Simulation summary

crystal  space group  system  theory  remark  result
bare W(110) versus amorphous SiO2 with 4.1 OH per nm²  -  initial uptake of (cyclopentadienyl)trimethoxohafnium after the inhibitor acetylacetone (enol) (100 Pa; a layer with a one-molecule gap in each cell wherever it stays), precursor at 10 Pa  transition-state theory on r2SCAN+rVV10 (no better than guessing on published processes)  this method missed its lab check on sticking probabilities; first steps on ideal surfaces, not a film's selectivity; one patch of a glass that a learned potential made; the slab has a lower form; this approach missed its lab check on selectivity; uptake on W(110) is rough  log10 of the uptake rate on W(110) over that on SiO2 (150 °C) 0.0; log10 of the uptake rate on W(110) over that on SiO2 (250 °C) 0.0; log10 of the uptake rate on W(110) over that on SiO2 (350 °C) 0.5
non-crystalline Si₃N₄ with 4.3 surface NH₂ and 4.3 surface NH per square nanometer  -  reaction [C11H19O2]* + Mo(CO)6 → [C11H19O2]Mo(CO)5* + CO at a full inhibitor layer of 2,2,6,6-tetramethyl-3,5-heptanedione (enol) (bound by Hthd + NH2* → C11H19O2* + NH3; 1.7 per nm²), less one molecule per cell,, 1.16 nm² periodic slab model  HSE06-D3(BJ)//r2SCAN+rVV10  not checked against measurements; its edge-sharing tetrahedra may be unusually reactive; one patch of a glass that a learned potential made; the reference layer relaxed to a lower form; the slab has a lower form  transition-state energy (relative to the separated reactants) 1.04 eV; activation barrier (from the adsorbed state) 1.79 eV; reaction energy (from the separated reactants to the adsorbed products) 0.36 eV; reaction energy (from the separated reactants to the separated products) 0.71 eV
cubic RuSi  #221  off-center H_Si  RPBE + defect scattering theory  not checked against measurements; may not be converged with the cell's size  residual resistivity in the dilute limit 6.08 μΩ cm per at.%
formation of Mo(NH₂)Cl* and Cl* from Mo(NH₂)Cl₂* on the Mo/N-terminated β-Mo₂N(001) slab  -  -  harmonic transition-state theory on optB88-vdW//rev-vdW-DF2  the same calculation in rev-vdW-DF2 missed its lab check on barriers  log10 of the forward rate constant in s⁻¹ (200 °C) 12.4; log10 of the forward rate constant in s⁻¹ (300 °C) 12.4; log10 of the forward rate constant in s⁻¹ (400 °C) 12.5
orthorhombic LuPd₂Ge  #62  r²SCAN geometry, cell setting with c < b < a  PBEsol  -  ballistic conductance per area (across the (111) plane) 0.230 ×10¹⁵ S/m²
HCl on the clean W-terminated WC(0001) surface  -  associative (non-dissociative) adsorption at 1.14 nm⁻²  rev-vdW-DF2  at best metastable, as a reacted form is lower in r2SCAN+rVV10  shortest bond from adsorbate Cl to surface W 2.68 Å
gas-phase ion-pair formation e⁻ + TaCl4(dmae) → TaCl4⁻ + dmae⁺ (rearranged) + e⁻  -  dmae: 2-dimethylaminoethoxo  r2SCAN-D4//ωB97X-D3(BJ)  not checked against measurements; a ground state's spin is unsure  thermochemical threshold energy at 0 K 8.17 eV
amorphous ZrO2  -  one H2 molecule, at one cell's lowest site, centred 2.15 Å from the nearest atom of the undisturbed glass, closest contact H to O 1.98 Å  r2SCAN+rVV10  not checked against measurements; a learned potential made the glass; for the intact gas, which may also react with the glass  solution energy (from the free gas, negative if bound) 0.32 eV; zero-point correction to the solution energy 0.16 eV
acac ligand loss from Al(CH₃CH(CH₂)CH₃)2(acac)* to give Al(CH₃CH(CH₂)CH₃)2* and acac* on the Al/Ir termination of IrAl(110)  -  acac: acetylacetonate  optB88-vdW//rev-vdW-DF2  the same calculation in rev-vdW-DF2 missed its lab check; an earlier saddle may be higher; no saddle, and the path may rise further  energy of the proposed path's top above the adsorbed reactant 0.49 eV; energy of the proposed path's top relative to the gas-phase reactant -1.49 eV
substrate-free HfO₂ film 5 cation layers thick, cut parallel to the (1̄11) plane of the monoclinic P21/c crystal  -  HCl coverage of 1 per 44 Å² on each side  PBEsol on r2SCAN+rVV10 geometries  not checked against measurements; sensitive to the arrangement of H  magnitude of the difference between its faces' vacuum levels 0.00 eV
bixbyite In₂O₃  -  N interstitial (Nᵢ), charge +2, C1 symmetry, local vibrational mode: the 2nd highest of 3, an asymmetric O-N-O stretch  r²SCAN  its lab check passed, but had no case like this  harmonic wavenumber 977 cm-1; harmonic wavenumber (¹⁵N in place of ¹⁴N at the defect's N) 957 cm-1
aqueous conversion of [MoO(OH)2(H2O)3]⁺ (distorted octahedral, doublet) to [MoO(OH)2(H2O)2]⁺ (square pyramidal, doublet)  -  balancing H2O in the liquid state  r2SCAN-D4/SMD//B3LYP-D4 with no outer waters  not checked against measurements  standard Gibbs energy change at 25 °C 13.0 kJ/mol
reaction Rh(acac)(cod)* → Rh(cyclo[CH2CH2CHCHCH2CHCHCH])(acac)* + H* on Rh(111) precovered with 10.2 H per nm²  -  1.57 nm² cell, acac: acetylacetonate, cod: 1,5-cyclooctadiene  harmonic transition-state theory on RPBE//rev-vdW-DF2  may be too fast, as any rise to the separated fragments isn't counted; the reactant is unbound in this method, so this means little  log10 of the forward rate constant in s⁻¹ (200 °C) 0.9; log10 of the forward rate constant in s⁻¹ (300 °C) 2.9; log10 of the forward rate constant in s⁻¹ (400 °C) 4.4
oxygen vacancy near the interface of silicon (001) with HfO₂  -  interface 2 (bottom Si(001) face against a-HfO₂), d = 5.2 Å into the HfO₂, site bonded to 3 Hf atoms  HSE06  one site in one model  net spin moment (charge state 0) 0.00 μB; shortest distance across the vacancy, Hf-Hf (charge state 0) 3.25 Å
EtCpH adsorbed on Si-terminated CoSi2(111)  -  EtCpH: 1-ethylcyclopentadiene  rev-vdW-DF2  this method missed its lab check  adsorption energy (negative if bound) -1.18 eV; formation energy (against CH4(g) and H2(g)) 5.93 eV
N at the Σ3 (111)[1-10] symmetric tilt grain boundary in bcc Mo  -  one solute atom per 0.69 nm²  PBEsol  the same calculation in r2SCAN missed its lab check  segregation energy from an interstitial site in bulk Mo (negative if bound) (most stable site) -2.42 eV
amorphous InGaZnO4  -  Zn atom (bonded to 3 O and 1 H; to 4 O without the defect; 2.00 Å from the defect) at an O vacancy holding one H (charge +1; as H on metal; the missing O was bonded to 1 In, 1 Ga and 1 Zn; nearest metals Ga at 1.7 Å, Zn at 2.1 Å, In at 2.3 Å, Zn at 2.8 Å and Zn at 3.0 Å)  r²SCAN  not checked against measurements; a learned potential made the glass; without the cell's charged background, about 0.2 eV higher per unit of positive charge; with the core hole its sign may differ  initial-state Zn 1s binding-energy shift (relative to its element's mean in the defect-free film) 0.84 eV; initial-state Zn 1s binding-energy shift (relative to the same atom without the defect) 0.82 eV
reaction Ru(dmbd)* → Ru(CH3C(CH)C(CH2)CH3)* + H* on Ru(10-15)  -  dmbd: 2,3-dimethylbutadiene  optB88-vdW//rev-vdW-DF2  the same calculation in rev-vdW-DF2 missed its lab check  activation barrier from the adsorbed reactant 0.76 eV
aqueous cleavage of the Ti-N bond of Ti(OOH)(OH)2-NHTi(OH)3 (a cluster model of titanium nitride in peroxide) by water  -  +3 explicit H2O, pure H2O, hydrolysis  PBE0-D3(BJ)/SMD//B3LYP-D4  this method missed its lab check; includes the metal's uptake of water; the metal may hold too few waters; forms with a further bridge, which can be much lower, were left out  Gibbs energy of the reactant complex relative to the separated reactants (25 °C) -8.9 kJ/mol; Gibbs energy of the transition state relative to the separated reactants (Ti-O forms, Ti-N breaks and H transfer, 25 °C) 16.4 kJ/mol; Gibbs energy of the product complex relative to the separated reactants (25 °C) -77.8 kJ/mol
low-cristobalite SiO₂(101) carrying 4.9 single silanol (≡Si–OH) sites per nm²  -  etch step (*O)SiF3 + CF2(g) → SiF3-CF2-*O (CF2 inserting into the Si-O back bond; once the site has reacted with 2 HF), lateral cell size: 1.63 nm²  r2SCAN+rVV10  -  zero-point correction to the activation barrier (from the adsorbed state) 0.02 eV; zero-point correction to the transition-state energy (relative to the separated reactants) 0.08 eV; zero-point correction to the adsorption energy before reaction 0.06 eV; zero-point correction to the reaction energy (from the separated reactants to the product) 0.11 eV
2H-AlN  -  defect pair of a B dopant on an Al site and a Si dopant on an Al site (B_Al–Si_Al), most stable configuration of each charge state  HSE06  not checked against measurements  lowest principal value of the elastic dipole (positive if it expands the crystal) (charge +1, Fermi level at the valence band top) -21.1 eV; middle principal value of the elastic dipole (positive if it expands the crystal) (charge +1, Fermi level at the valence band top) -14.7 eV; highest principal value of the elastic dipole (positive if it expands the crystal) (charge +1, Fermi level at the valence band top) -7.2 eV
cubic Cu  #225  interstitial nitrogen at an extrinsic stacking fault (ESF) on the (111) plane  PBEsol on r2SCAN geometries  not checked against measurements  segregation energy (on the lowest site in the fault, negative if bound) -0.149 eV
α-AlF₃(011̄2) + 1 AlF₃  -  ligand transfer F* + HCOOH → HCOO* + HF, which hands HCOO to the added Al atom (originally bonded to 5 F), in-plane supercell area: 1.92 nm2  HSE06-D3(BJ)//r2SCAN+rVV10  not checked against measurements  adsorption energy before reaction (negative if bound) -2.01 eV; reaction energy (from the separated reactants to the adsorbed products, before desorption) -0.90 eV; reaction energy (from the separated reactants to the separated products, in the surface's lowest form found) -0.24 eV
H-terminated Si(111) surface, one H atop each top Si atom, after I substitution of 7.8 H nm⁻²  -  removal of one surface atom as SiI2(g), in-plane supercell area: 1.15 nm2  RPBE//r2SCAN+rVV10  not checked against measurements; an upper bound  removal energy (at the easiest site found, with any ligands taken from the surface) 2.51 eV